Computed values

crystal, symmetry, case, method, result
ordered Sc0.625In0.375N, P4mm, -, DFT (PBEsol), c33 333.2 GPa; c44 139.8 GPa; Poisson's ratio (Hill) 0.230
ordered In0.5Al0.5Sb, R3m, "(11-20) surface plane, film 9.0 angstroms in thickness", DFT (r2SCAN), calculated VBM–CBM gap 1.1 eV